RhAu8 [I4/mmm, no. 139]; DFT-r2SCAN; interband ε2 (0.5 eV): 27; interband ε2 (0.75 eV): 34; interband ε2 (1 eV): 37; interband ε2 (1.25 eV): 38; interband ε2 (1.5 eV): 34; interband ε2 (2 eV): 14
Eu2In [Pnma, no. 62]; DFT-r2SCAN; interband ε2 (0.5 eV): 42; interband ε2 (0.75 eV): 29; interband ε2 (1 eV): 28; interband ε2 (1.25 eV): 21; interband ε2 (1.5 eV): 19; interband ε2 (2 eV): 14
YCu10Zn2 [Fmmm, no. 69]; DFT-r2SCAN; interband ε2 (3 eV): 10; interband ε2 (5 eV): 5.0
Mg5PdIn2Ga2 [P4/mbm]; DFT-r2SCAN; interband ε2 (0.5 eV): 189; interband ε2 (0.75 eV): 122; interband ε2 (1 eV): 76; interband ε2 (1.25 eV): 44; interband ε2 (1.5 eV): 31; interband ε2 (2 eV): 18
RhPtZnGa [Pmmm, no. 47]; DFT-r2SCAN; interband ε2 (0.5 eV): 66; interband ε2 (0.75 eV): 45; interband ε2 (1 eV): 27; interband ε2 (1.25 eV): 22; interband ε2 (1.5 eV): 20; interband ε2 (2 eV): 16
SrMg2Pt2 [I4/mmm, no. 139]; DFT-r2SCAN; interband ε2 (3 eV): 10; interband ε2 (5 eV): 3.6
Zr2Ti3Co2 [C2/m, no. 12]; DFT-r2SCAN; interband ε2 (3 eV): 20; interband ε2 (5 eV): 8.6
Sr2ScPt7P3 [I-4m2]; DFT-r2SCAN; interband ε2 (0.5 eV): 30; interband ε2 (0.75 eV): 27; interband ε2 (1 eV): 42; interband ε2 (1.25 eV): 35; interband ε2 (1.5 eV): 30; interband ε2 (2 eV): 19